DFT results

hexagonal GST [No. 164] by LDA → V/N 28.4 Å³ per atom
In3AlO6 [R3], +2.4% biaxial strain in the (10-10) plane, other dimensions held by PBE0@PBE → calculated smallest valence-to-conduction band gap at the same k-point 3.485 eV
Ruddlesden–Popper FFeO3Sr2 by PBE+U → net magnetic moment μ 0.00 μ_B/atom
Al2Ga4InN8Y [No. 6], +1.2% [100] uniaxial strain by LDA → harmonic mean of the directional hole effective masses 0.863 m0
MoO6W [No. 103] by HSE06@PBE → calculated smallest valence-to-conduction band gap at the same k-point 2.465 eV
N8Nb7Zr [No. 12], (010) biaxial strain, ε = +2% by PET-OMAD-S (machine-learned potential) → elastic strain energy 11.63 meV/atom, average in-plane stress (σxx + σyy)/2 (tensile > 0) 8.124 GPa
MgSiN2 (magnesium silicon nitride) [No. 160] by PBEsol (remark: doubtful) → harmonic mean of the directional hole effective masses 0.859 m0
CaH4O4Zn, ultrathin sheet, isotropic in-plane strain of +1% by HSE06@PBE → calculated smallest valence-to-conduction band gap at the same k-point 4.722 eV